Simulation summary

Q: What does HSE06 give for the (001) surface of FeAs₄ in C2/m, no. 12 (9.3 Å thin film) (remark: doubtful)?
A: The E_vac − EF is 4.98 eV.

Q: What does LDA give for the (112̄0) surface of NiCuAl₃ in R3m, no. 160 (5.5 Å thin film)?
A: The E_vac − EF is 4.54 eV.

Q: What does HSE06 give for the (001) surface of Au₁₂Ge in Im3̄, no. 204 (7.7 Å thin film)?
A: The E_vac − EF is 4.88 eV.

Task: estimate the PBEsol+SOC result for the (001) surface of NpS2 in P4/nmm (7.5 Å film).
Answer: E_vac − EF 4.42 eV